DFT results

r²SCAN gives Li₂NpS₃ (space group C2/m, No. 12) an energy separation to the next valence band of the same spin of 0.02 eV.
r²SCAN gives EuHfF7 (space group P21) an energy separation to the next valence band of the same spin of 0.00 eV and a separation of the valence-band edges of the two spin channels of 1.14 eV.
r²SCAN gives Na₂RhNpSe₄ (space group P2/m, No. 10) an energy separation to the next valence band of the same spin of 0.24 eV.
r2SCAN+U predicts that CaCoP₂O₇ (space group P1̄, No. 2) has an energy separation to the next valence band of the same spin of 0.06 eV.
r²SCAN predicts that La₂ZnRuO₆ (space group P2₁/m, No. 11) has an energy separation to the next valence band of the same spin of 0.00 eV.
r2SCAN+U gives cerium pentaphosphate (space group Pmna, No. 53) an energy separation to the next valence band of the same spin of 0.00 eV and a separation of the valence-band edges of the two spin channels of 2.91 eV.
r²SCAN gives CuMnPa2O8 (space group P1) an energy separation to the next valence band of the same spin of 0.27 eV.
r2SCAN+U predicts that ZnMnTeO₆ (space group P3̄1c, No. 163) has an energy separation to the next valence band of the same spin of 0.05 eV.
r2SCAN+U gives MgCoSnO4 (space group Imma) an energy separation to the next valence band of the same spin of 0.00 eV.
r2SCAN+rVV10 gives GdTbO2Br2 (space group P4mm) an energy separation to the next valence band of the same spin of 0.04 eV.
r2SCAN+U predicts that PbCrReO₆ (space group P312, No. 149) has an energy separation to the next valence band of the same spin of 0.18 eV.
r²SCAN gives MnAl₂Se₃S (space group P1, No. 1) an energy separation to the next valence band of the same spin of 0.14 eV.
r2SCAN+rVV10 predicts that TcICl₃ (space group Cc, No. 9) has an energy separation to the next valence band of the same spin of 0.01 eV.
r2SCAN+U+rVV10 predicts that Na2CrSnBr6 (space group P1) has an energy separation to the next valence band of the same spin of 0.84 eV.
r²SCAN predicts that KNpF₆ (space group Fm3̄m, No. 225) has an energy separation to the next valence band of the same spin of 0.52 eV and a separation of the valence-band edges of the two spin channels of 2.86 eV.
r2SCAN+U gives Rb₂KFeOF₅ (space group I4mm, No. 107) an energy separation to the next valence band of the same spin of 0.00 eV and a separation of the valence-band edges of the two spin channels of 0.27 eV.
r²SCAN gives KGd2CuS4 (space group Cmcm) an energy separation to the next valence band of the same spin of 0.06 eV.
r2SCAN+U gives Ba₂MnTaO₆ (space group C2/c, No. 15) an energy separation to the next valence band of the same spin of 0.61 eV.
r2SCAN+rVV10 predicts that Cs₂CoRhS₄ (space group Fddd, No. 70) has an energy separation to the next valence band of the same spin of 0.00 eV.
r2SCAN+U gives lithium chromium oxide (space group Fd3̄m, No. 227) an energy separation to the next valence band of the same spin of 0.00 eV.
r2SCAN+rVV10 predicts that Rb₂USnS₄ (space group P2/m, No. 10) has an energy separation to the next valence band of the same spin of 0.32 eV.
r2SCAN+U predicts that Li2Fe(HPO4)(PO4) (space group P21) has an energy separation to the next valence band of the same spin of 0.06 eV.
r2SCAN+rVV10 predicts that CeH₂I₃ (space group P1̄, No. 2) has an energy separation to the next valence band of the same spin of 0.05 eV and a separation of the valence-band edges of the two spin channels of 1.04 eV.
r2SCAN+U gives Ba₂Co(AsO₄)₂ (space group P1̄, No. 2) an energy separation to the next valence band of the same spin of 0.00 eV.